1. MgZnIn$_2$ (R$\bar{3}$m, No. 166): r²SCAN imaginary part of the interband dielectric function at 0.5 eV 98, imaginary part of the interband dielectric function at 0.75 eV 69, imaginary part of the interband dielectric function at 1 eV 57, imaginary part of the interband dielectric function at 1.25 eV 42, imaginary part of the interband dielectric function at 1.5 eV 36, imaginary part of the interband dielectric function at 2 eV 28
2. NbCrB (Pnma, No. 62): r²SCAN imaginary part of the interband dielectric function at 0.5 eV 71, imaginary part of the interband dielectric function at 0.75 eV 51, imaginary part of the interband dielectric function at 1 eV 41, imaginary part of the interband dielectric function at 1.25 eV 33, imaginary part of the interband dielectric function at 1.5 eV 30, imaginary part of the interband dielectric function at 2 eV 25
3. L21 LaCu$_2$In: r²SCAN imaginary part of the interband dielectric function at 3 eV 7.4, imaginary part of the interband dielectric function at 5 eV 8.9
4. PrAuAl (Pnma, No. 62): r²SCAN imaginary part of the interband dielectric function at 0.5 eV 49, imaginary part of the interband dielectric function at 0.75 eV 39, imaginary part of the interband dielectric function at 1 eV 42, imaginary part of the interband dielectric function at 1.25 eV 30, imaginary part of the interband dielectric function at 1.5 eV 23, imaginary part of the interband dielectric function at 2 eV 18
5. SrZnSi (C2/m, No. 12): r²SCAN imaginary part of the interband dielectric function at 0.5 eV 13, imaginary part of the interband dielectric function at 0.75 eV 9.3, imaginary part of the interband dielectric function at 1 eV 12, imaginary part of the interband dielectric function at 1.25 eV 19, imaginary part of the interband dielectric function at 1.5 eV 20, imaginary part of the interband dielectric function at 2 eV 21
6. SrLaAg$_2$ (Fm$\bar{3}$m, No. 225): r²SCAN imaginary part of the interband dielectric function at 0.5 eV 84, imaginary part of the interband dielectric function at 0.75 eV 35, imaginary part of the interband dielectric function at 1 eV 15, imaginary part of the interband dielectric function at 1.25 eV 10, imaginary part of the interband dielectric function at 1.5 eV 7.1, imaginary part of the interband dielectric function at 2 eV 11
7. Zr3CoGa5 (P-62m): r²SCAN imaginary part of the interband dielectric function at 3 eV 18, imaginary part of the interband dielectric function at 5 eV 13
8. Li$_6$CdPb (R$\bar{3}$m, No. 166): r²SCAN imaginary part of the interband dielectric function at 0.5 eV 71, imaginary part of the interband dielectric function at 0.75 eV 28, imaginary part of the interband dielectric function at 1 eV 16, imaginary part of the interband dielectric function at 1.25 eV 14, imaginary part of the interband dielectric function at 1.5 eV 13, imaginary part of the interband dielectric function at 2 eV 5.1
9. Ag$_2$Zn (C2/m, No. 12): r²SCAN imaginary part of the interband dielectric function at 3 eV 6.7, imaginary part of the interband dielectric function at 5 eV 3.6
10. BaTe$_3$ (Pmm2, No. 25): r2SCAN+rVV10 imaginary part of the interband dielectric function at 3 eV 11, imaginary part of the interband dielectric function at 5 eV 7.6
11. RhZn3 (P63/mmc): r²SCAN imaginary part of the interband dielectric function at 0.5 eV 52, imaginary part of the interband dielectric function at 0.75 eV 19, imaginary part of the interband dielectric function at 1 eV 12, imaginary part of the interband dielectric function at 1.25 eV 24, imaginary part of the interband dielectric function at 1.5 eV 16, imaginary part of the interband dielectric function at 2 eV 13
12. La$_2$MgRh$_4$As$_3$ (P$\bar{4}$m2, No. 115): r²SCAN imaginary part of the interband dielectric function at 0.5 eV 54, imaginary part of the interband dielectric function at 0.75 eV 35, imaginary part of the interband dielectric function at 1 eV 33, imaginary part of the interband dielectric function at 1.25 eV 22, imaginary part of the interband dielectric function at 1.5 eV 15, imaginary part of the interband dielectric function at 2 eV 16
13. DyScSb (P4/nmm): r2SCAN+rVV10 imaginary part of the interband dielectric function at 3 eV 12, imaginary part of the interband dielectric function at 5 eV 8.1
14. La$_4$SnAsTe$_2$ (P2/m, No. 10): r2SCAN+rVV10 imaginary part of the interband dielectric function at 3 eV 8.1, imaginary part of the interband dielectric function at 5 eV 9.0
15. NiIr$_2$Pt (I$\bar{4}$m2, No. 119): r²SCAN imaginary part of the interband dielectric function at 0.5 eV 129, imaginary part of the interband dielectric function at 0.75 eV 96, imaginary part of the interband dielectric function at 1 eV 80, imaginary part of the interband dielectric function at 1.25 eV 78, imaginary part of the interband dielectric function at 1.5 eV 62, imaginary part of the interband dielectric function at 2 eV 40
16. Zn2GaSiAs4 (I-42m): r²SCAN imaginary part of the interband dielectric function at 3 eV 5.3, imaginary part of the interband dielectric function at 5 eV 13
17. La$_4$Sb$_3$N$_2$ (C2/m, No. 12): r2SCAN+rVV10 imaginary part of the interband dielectric function at 0.5 eV 12, imaginary part of the interband dielectric function at 0.75 eV 8.4, imaginary part of the interband dielectric function at 1 eV 6.5, imaginary part of the interband dielectric function at 1.25 eV 5.4, imaginary part of the interband dielectric function at 1.5 eV 5.3, imaginary part of the interband dielectric function at 2 eV 5.8
18. YMgB4 (Pbam): r²SCAN imaginary part of the interband dielectric function at 3 eV 8.5, imaginary part of the interband dielectric function at 5 eV 8.4
19. SrAu$_2$Si$_2$ (I4/mmm, No. 139): r²SCAN imaginary part of the interband dielectric function at 3 eV 15, imaginary part of the interband dielectric function at 5 eV 5.5
20. LaMgCoGa2 (P4/mmm): r²SCAN imaginary part of the interband dielectric function at 0.5 eV 23, imaginary part of the interband dielectric function at 0.75 eV 32, imaginary part of the interband dielectric function at 1 eV 27, imaginary part of the interband dielectric function at 1.25 eV 26, imaginary part of the interband dielectric function at 1.5 eV 19, imaginary part of the interband dielectric function at 2 eV 20
21. SrPdPt2 (R-3m): r²SCAN imaginary part of the interband dielectric function at 3 eV 9.7, imaginary part of the interband dielectric function at 5 eV 4.9
22. HfNiCu (Cmmm, No. 65): r²SCAN imaginary part of the interband dielectric function at 3 eV 21, imaginary part of the interband dielectric function at 5 eV 11
23. Ho$_2$Al$_3$Ge$_4$ (Cmce, No. 64): r²SCAN imaginary part of the interband dielectric function at 0.5 eV 47, imaginary part of the interband dielectric function at 0.75 eV 37, imaginary part of the interband dielectric function at 1 eV 42, imaginary part of the interband dielectric function at 1.25 eV 44, imaginary part of the interband dielectric function at 1.5 eV 43, imaginary part of the interband dielectric function at 2 eV 35
24. Cu$_2$PtSi (Immm, No. 71): r²SCAN imaginary part of the interband dielectric function at 3 eV 11, imaginary part of the interband dielectric function at 5 eV 8.0